| Compound | Functional | Valence band discontinuity ΔEv (positive if higher in Pb2ZrTiO6) [eV] | Conduction band discontinuity ΔEc (positive if higher in Pb2ZrTiO6) [eV] |
|---|---|---|---|
| I4mm Pb2ZrTiO6(100) [perovskite (110)] on I-42d ZnCN2(100) | r2SCAN+rVV10 with HSE06 band edges | 1.12 | -0.69 |